Fe2TiAl [P4/mmm] by DFT-r2SCAN → total magnetic moment per atom 0.00 μ_B/atom; vs measured: Fe2TiAl (phase not stated): saturation moment per atom = 0.0275 μB (4.2 K)
manganous ferrite [Cm] by r2SCAN+U → total magnetic moment per atom 0.14 μ_B/atom; vs measured: MnFe2O4 (Fd-3m): saturation moment per atom = 0.714 μB (extrapolated to 0 K)
NbTc2Si [Fm-3m] by DFT-r2SCAN → total magnetic moment per atom 0.00 μ_B/atom
MnF2 [Aea2] by r2SCAN+U → total magnetic moment per atom 0.00 μ_B/atom
Tl4Fe3Cl12 [I4/mmm] by r2SCAN+U+rVV10 → total magnetic moment per atom 0.00 μ_B/atom
Tl2ZnBr4 [P42/mcm] by DFT-r2SCAN → total magnetic moment per atom 0.00 μ_B/atom
Ca2Co2Si [Immm] by DFT-r2SCAN → total magnetic moment per atom 0.39 μ_B/atom
CaEuBeO3 [C2/m] by DFT-r2SCAN (remark: the magnetic order is undecided) → total magnetic moment per atom 1.17 μ_B/atom
Sr2CeF8 [I-42m] by DFT-r2SCAN → total magnetic moment per atom 0.00 μ_B/atom
Sr2MnTcO6 [I4/m] by r2SCAN+U → total magnetic moment per atom 0.21 μ_B/atom
LuHfNbO6 [Pc] by DFT-r2SCAN → total magnetic moment per atom 0.00 μ_B/atom
barium ditelluride [Pa-3] by DFT-r2SCAN → total magnetic moment per atom 0.00 μ_B/atom
Na2CoS2 [Ibam] by r2SCAN+rVV10 → total magnetic moment per atom 0.00 μ_B/atom
Na5Li3Ti2S8 [C2/c] by r2SCANh → total magnetic moment per atom 0.00 μ_B/atom
iron monoxide [I-4m2] by r2SCAN+U → total magnetic moment per atom 0.00 μ_B/atom
EuIn2 [P-3m1] by DFT-PBE → total magnetic moment per atom 2.40 μ_B/atom
lithium aluminum nitride [Ibam] by DFT-r2SCAN → total magnetic moment per atom 0.00 μ_B/atom
KMnI4 [Fdd2] by DFT-PBE → total magnetic moment per atom 0.67 μ_B/atom
Np2Se4S [P42/nmc] by DFT-r2SCAN (remark: the magnetic order is undecided) → total magnetic moment per atom 1.01 μ_B/atom
NaSbTe2 [R-3m] by HSE06+D3 → total magnetic moment per atom 0.00 μ_B/atom
HgNiO2 [R-3m] by r2SCAN+U → total magnetic moment per atom 0.00 μ_B/atom
La3Cu4Sn4 [Immm] by DFT-r2SCAN → total magnetic moment per atom 0.00 μ_B/atom
hexagonal diamond elemental silicon by LAK → total magnetic moment per atom 0.00 μ_B/atom
Heusler Ru2ZrSn by DFT-r2SCAN → total magnetic moment per atom 0.00 μ_B/atom